Simulation summary

gaseous Te(SiH3)2, name: bis(silyl)tellurium; binary-encounter-Bethe (BEB) theory on Hartree-Fock orbitals with an ωB97M-V threshold (remark: not checked against measurements); electron-impact TICS at 10 eV: 0.507 Å²; electron-impact TICS at 12 eV: 1.54 Å²; electron-impact TICS at 15 eV: 3.69 Å²; electron-impact TICS at 20 eV: 7.28 Å²; electron-impact TICS at 30 eV: 11.7 Å²; electron-impact TICS at 50 eV: 14.1 Å²
gaseous BMe(OH2), name: aqua(methyl)boron; binary-encounter-Bethe (BEB) theory on Hartree-Fock orbitals with an ωB97M-V threshold (remark: not checked against measurements); electron-impact TICS at 10 eV: 0.114 Å²; electron-impact TICS at 12 eV: 0.470 Å²; electron-impact TICS at 15 eV: 1.06 Å²; electron-impact TICS at 20 eV: 2.55 Å²; electron-impact TICS at 30 eV: 4.91 Å²; electron-impact TICS at 50 eV: 6.89 Å²